Q: What does VASP (PBEsol, Makov-Payne) give for 3-fold V_O beside the dopant in Si-doped polar HfO₂ with Δμ(O) = −1.5 eV?
A: The first-electron relaxation energy is 1.33 eV, the optical detrapping energy of the first captured electron is 2.65 eV, the U parameter of the defect centre is -0.492 eV and the binding energy is 1.06 eV.